r²SCAN+rVV10 predicts that Co2MnSn(110) [Fm-3m] covered by Mg(10-11) [P63/mmc], coincidence cell 2 has an ideal work of separation (W_sep) of 2.07 J/m^2, a shortest nearest-neighbor distance across the interface of 2.51 Å and an interfacial contact potential of -0.679 eV.
r²SCAN+rVV10 gives R-3m PtTe(0001) on F-43m BAs(111)B (remark: this method failed a lab check: work of separation) an ideal work of separation (W_sep) of 0.754 J/m^2.
r²SCAN+rVV10 predicts that Zr3Si(110) [P42/n] covered by Al(110) [Fm-3m], coincidence cell 2 has an ideal work of separation (W_sep) of 3.42 J/m^2, a shortest nearest-neighbor distance across the interface of 2.73 Å and an interfacial contact potential of 0.200 eV.
r²SCAN+rVV10 gives DyNiSb(110) [F-43m] covered by SiC(110) [F-43m] an ideal work of separation (W_sep) of 2.63 J/m^2, a shortest nearest-neighbor distance across the interface of 2.02 Å and an interface dipole (ID) of 1.37 eV.
r²SCAN+rVV10 predicts that Pd13Te3(100) [Fd-3m] covered by ScSe(100) [Fm-3m] has an ideal work of separation (W_sep) of 2.32 J/m^2, a shortest nearest-neighbor distance across the interface of 2.43 Å and an interfacial contact potential of -1.83 eV.
r²SCAN+rVV10 predicts that WSe2(0001) [P63/mmc] covered by RbNdO2(0001) [R-3m] has an ideal work of separation (W_sep) of 0.230 J/m^2, a shortest nearest-neighbor distance across the interface of 3.48 Å and an interface dipole (ID) of -2.17 eV.
r²SCAN+rVV10 gives CaO2(001) [I4/mmm] covered by K2SnCl6(100) [Fm-3m], coincidence cell 2 an ideal work of separation (W_sep) of 0.188 J/m^2, a shortest nearest-neighbor distance across the interface of 2.87 Å and an interface dipole (ID) of -0.104 eV.
r²SCAN+rVV10 predicts that Na2Te(111) [Fm-3m] covered by FeBO3(0001) [R-3c] has an ideal work of separation (W_sep) of 0.540 J/m^2, a shortest nearest-neighbor distance across the interface of 2.30 Å and an interface dipole (ID) of 1.97 eV.
r²SCAN+rVV10 gives Ti2O(01-11) [P-3m1] covered by Ir(110) [Fm-3m] an ideal work of separation (W_sep) of 5.04 J/m^2, a shortest nearest-neighbor distance across the interface of 2.38 Å and an interfacial contact potential of 1.31 eV.
r²SCAN+rVV10 gives Cs2PbCl6(100) [Fm-3m] covered by PbTe(100) [Fm-3m] an ideal work of separation (W_sep) of 0.174 J/m^2, a shortest nearest-neighbor distance across the interface of 3.32 Å and an interface dipole (ID) of 0.201 eV.
r²SCAN+rVV10 gives ErNiSb(100) [F-43m] covered by TiAl(001) [P4/mmm] (remark: this method failed a lab check: work of separation) an ideal work of separation (W_sep) of 3.11 J/m^2.
r²SCAN+rVV10 predicts that HoTe(100) [Fm-3m] covered by YSb(100) [Fm-3m] has an ideal work of separation (W_sep) of 1.28 J/m^2, a shortest nearest-neighbor distance across the interface of 3.07 Å and an interfacial contact potential of 0.737 eV.